Mn3Si (trimanganese silicide) (Pm-3n, #223), (111) face by r2SCAN => work function Φ 4.08 eV
TaZn2Al (P4/mmm), (111) surface by r2SCAN => work function Φ 4.71 eV
Th5GeSe4(105) surface (Immm, #71) by r2SCAN => work function Φ 2.88 eV
TiTaC2(110) surface (P4/mmm, #123) by r2SCAN => work function Φ 3.77 eV
Y2GaS(010) surface (Cmcm, #63) by r²SCAN+rVV10 => work function Φ 2.85 eV
HfZr4N(21-1) surface (C2/c, #15) by r2SCAN => work function Φ 3.31 eV
Na7Cd5(111) surface (C2/m, #12) by r²SCAN+rVV10 => work function Φ 2.61 eV
BaNbS3(210) surface (Pm-3m, #221) by r2SCAN => work function Φ 3.99 eV
Nb2Cr2C3 (R-3m), (10-17) surface by r2SCAN => work function Φ 3.94 eV
LiBa2In7 (P-4m2), (112) surface by r²SCAN+rVV10 => work function Φ 3.66 eV
Sr4CaSi3(001) surface (I4/mcm, #140) by r2SCAN => work function Φ 3.63 eV
TiV2Cr (Immm), (114) surface by r2SCAN => work function Φ 4.01 eV
InBi2Te(110) surface (P4/mmm, #123) by r²SCAN+rVV10 => work function Φ 4.28 eV
YTe5 (Cmcm), (041) surface by r²SCAN+D4 => work function Φ 4.95 eV
Zr6Mn7(11-1) surface (C2/m, #12) by r²SCAN+rVV10 => work function Φ 3.93 eV
YSe5(010) surface (Cmcm, #63) by r²SCAN+D4 => work function Φ 6.04 eV
Ta2NbB2 (P4/mbm), (301) surface by r2SCAN => work function Φ 4.09 eV
WMn2B4(110) surface (Immm, #71) by r2SCAN => work function Φ 4.73 eV
NbMo4 (R-3m), (11-23) surface by r2SCAN => work function Φ 3.88 eV
YRh4Ge2(103) surface (Pnma, #62) by r2SCAN => work function Φ 3.85 eV
NbMo3(112) surface (Immm, #71) by r2SCAN => work function Φ 4.49 eV
Ti2Ge3(150) surface (Cmce, #64) by r2SCAN => work function Φ 4.32 eV
Ca3Zn3Ga2(010) surface (Cmcm, #63) by r2SCAN => work function Φ 2.65 eV
YCuSb2(113) surface (P4/nmm, #129) by PBEsol => work function Φ 4.25 eV
Zr3In(0001) surface (P63/mmc, #194) by r2SCAN => work function Φ 4.03 eV
MnPt2Se6 (C2/m), (001) surface by r2SCAN => work function Φ 5.39 eV
Zr6NiBi2(10-10) surface (P-62m, #189), spin-restricted by r2SCAN => work function Φ 3.88 eV
Hf6Sn2O(100) surface (P4/mnc, #128) by r2SCAN => work function Φ 3.45 eV
SrMg2Pd(130) surface (Cmcm, #63) by r²SCAN+rVV10 => work function Φ 3.26 eV
YPd2Ge(100) surface (Pnma, #62) by r2SCAN => work function Φ 2.93 eV
Sc5GaS4(001) surface (I4/m, #87) by r2SCAN => work function Φ 3.22 eV
NdFe2Al(001) surface (Pmma, #51) by r²SCAN+rVV10 => work function Φ 3.34 eV